Calculated properties

defect chalcopyrite In2ZnTe4 / r2SCAN / high-frequency dielectric constant ε_∞ (r2SCAN) 8.74
scrutinyite (PbO2) / r2SCAN / D_calc 9.66 g/cm³ / decomposition energy ΔE_d (compound minus competing phases) -44 meV atom⁻¹ / energy of cohesion 3.80 eV per atom / N(E_F) 0.02 per eV per atom; vs experimental value: density = 9.8 g/cm³ (α, columbite, X-ray density); PbO2 (P42/mnm): cohesive energy = 3.34 eV per atom (heats of formation)
Zr6ReSb2 [P-62m] / r2SCAN (remark: the magnetic order is undecided) / maximum atomic magnetic moment μ_max 0.10 μ_B / net magnetization 0.04 T / abs((N_↑ − N_↓)/(N_↑ + N_↓)) at E_F 26 % / energy gain of the FM state over the most stable alternative spin configuration 3 meV per magnetic atom
AgMg2Ca [Cmcm] / r2SCAN / α_sol (flat surface) 23 % / −ε_1/ε_2 at 350 nm 2.05 / optical reflectivity at a wavelength of 350 nm 71 % / T_vis (daylight, 10 nm thick film) 30 % / reflectivity difference ΔR between polarisations at λ = 350 nm 7 points / principal plasma energy ratio ħω_p,mid/ħω_p,max 1